Simulation summary

phonons alone in PBEsol, at 300 K run on PdTe (No. 166) finished: electron λ_mfp(300 K) = 5.6 nm
phonons alone in PBEsol, at 300 K run on ScTaOs₂ (No. 225) finished: electron λ_mfp(300 K) = 101.3 nm
phonons alone in r²SCAN, at 300 K run on KIr2As2 (I4/mmm) finished: electron λ_mfp(300 K) = 9.3 nm
phonons alone in PBEsol, at 300 K run on B2 CoAl (No. 221) finished: electron λ_mfp(300 K) = 63.9 nm
phonons alone in PBEsol, at 300 K run on Hf₂ZrN (No. 194) finished: electron λ_mfp(300 K) = 1.4 nm
phonons alone in PBEsol, at 300 K run on Th₂Be₂AlSi (No. 44) finished: electron λ_mfp(300 K) = 4.5 nm
phonons alone in PBEsol, at 300 K run on B2 YZn (Pm-3m) finished: electron λ_mfp(300 K) = 2.1 nm
phonons alone in PBEsol, at 300 K run on SrCu2Si2 (I4/mmm) finished: electron λ_mfp(300 K) = 13.0 nm